NaNbO3 (Pnma), (100) surface by r²SCAN -> surface energy 1.06 J/m2
cubic Cr$_2$Ca$_3$Si$_3$O$_{12}$ (Ia$\bar{3}$d), H at an interstitial site by r2SCAN+U -> binding energy of a single interstitial H atom -1.84 eV, ΔV$_{rel}$(H_i) 9.4 Å³, change in total magnetic moment of the cell on adding one H atom 1 μB
triclinic nickel gallium vanadium oxide NiGa$_3$V$_4$O$_{16}$ (P$\bar{1}$) by r2SCAN+U -> incompressibility 106 GPa
ferroelectric lead bismuth niobate by r²SCAN -> magnetic moment 0.00 μB per atom